{"compound": "CuNbO3", "space_group": "C2/m, No. 12", "method": "HSE06", "shortest center-to-vertex distance in the Nb coordination polyhedron [Å]": 1.774, "longest center-to-vertex distance in the Nb coordination polyhedron [Å]": 2.223}